1. F₆Tl₂Zr(101̄0) surface (P3̄m1), 21.0-Å-thick slab: HSE average nearest-neighbor distance ⟨dNN⟩ 2.185 angstrom, film thickness t from the outermost nuclear positions 19.72 angstrom, shortest nearest-neighbor distance 1.975 angstrom
2. Al₈C₃N₄ (R3̄m), substitutional Mg on the Al site (MgAl) (next to 3 C), 1/24 substitution: v2-sregTM D(E) averaged from about 0.4 eV below to about 0.4 eV above EF 0.130 states/eV per atom
3. AuPd₃Sb₆Sn₂ (R3̄), neutral antisite Pd on the Sn sublattice (PdSn), supercell size: 24 atoms: HSE D(E) averaged from about 0.4 eV below to about 0.4 eV above EF 0.309 states/eV per atom
4. F₈Zn₂Zr (C2/m): GGA-PBEsol lowest zone-centre optic mode frequency (negative when imaginary) 76.64 1/cm, one-third of the trace of the high-frequency dielectric tensor 2.541, zero-frequency electronic refractive index (directional average) 1.594
5. Al₄MgSr(101̄0) surface (P6/mmm), 8.0-Å-thick slab: GGA-PBEsol surface formation energy 1.07 J/m2
6. Sn3Ge2Si3 (P3m1), neutral Si vacancy (site 2 of 3), 32-atom cell: r²SCAN mean outward NN displacement Δr around the defect -0.229 angstrom, maximum atomic displacement in the host lattice 0.309 angstrom
7. Mg₂OS (Pmmn), substitutional As on the S site (AsS), 1/8 substitution: PBEsol+SOC net spin magnetization integrated over the cell 0.988 Bohr magnetons, maximum atom-resolved spin moment 0.267 Bohr magnetons, magnitude of the largest atomic orbital magnetic moment 0.028 Bohr magnetons
8. BiFeMnO₆Sc (R3): r²SCAN mean atomic volume 11.2 Å³ per atom
9. ordered Mg₀.₅Cd₀.₅S(010) surface (Pna2₁), 12.2-Å-thick slab: GGA-PBEsol surface formation energy 0.49 J/m2
10. CoFeMnNi (I4̄m2): HSEsol magnetic moment 2.26 μ_B/atom; vs expt.: CoFeMnNi (fcc, Fm-3m): saturation moment per atom = 0.19 μB (as-cast, not at 0 K)
11. CdSe₄Sn₃ (R3̄m), neutral Cu interstitial defect (Cuᵢ), 32-atom simulation cell, with respect to the elemental phases: r2SCAN+SOC (remark: doubtful: it includes the strain energy of another functional's geometry) energy of formation 1.16 eV
12. CrNiP₂Sr (I4̄m2): HSE calculated band gap 0.00 eV
13. GaHf₂Ni₄Zn (P3̄m1): r2SCAN+rVV10 ΔEf -0.52 eV/atom
14. Zr3Pt4Sb4 (I-42m), neutral Sb vacancy (8-fold site), 33-atom cell: HSE (remark: doubtful: the moment doesn't fit the electron count, so bands are partly filled on this k-mesh) calculated largest Eg near the Fermi energy 0.355 eV, calculated HOMO-LUMO energy gap ΔEHL 0.000 eV, net spin magnetization integrated over the cell 0.501 Bohr magnetons, maximum atom-resolved spin moment 0.053 Bohr magnetons
15. Hf2CSe (R3m): OFR2 D(E) averaged from about 0.4 eV below to about 0.4 eV above EF 0.175 states/eV per atom
16. Sn3Te4 (R-3m), Bi substituting for Sn (site 2 of 2), 1 in 12: DFT-LDA (remark: doubtful: it includes the strain energy of another functional's geometry) substitution energy 0.15 eV